According to linear response in r²SCAN, Th2NiC2 (I4/mmm) has an electron-phonon coupling λ in r2SCAN of 0.19. At the linear response in r²SCAN level, Nb2AlC MAX phase (P63/mmc) shows an electron-phonon coupling λ in r2SCAN of 0.35. At the linear response in r²SCAN level, Nb2Si (I4/mcm) shows an electron-phonon coupling λ in r2SCAN of 0.40. According to linear response in r²SCAN, La3Rh4Zn4 (Immm) has an electron-phonon coupling λ in r2SCAN of 0.62. At the linear response in r²SCAN level, Ti2AlC MAX phase (P63/mmc) shows an electron-phonon coupling λ in r2SCAN of 0.16. According to linear response in r²SCAN, ordered Hf0.75Ti0.25C (Pm-3m) has an electron-phonon coupling λ in r2SCAN of 0.22. At the linear response in r²SCAN level, Mo3C2 (R-3c) shows an electron-phonon coupling λ in r2SCAN of 1.76.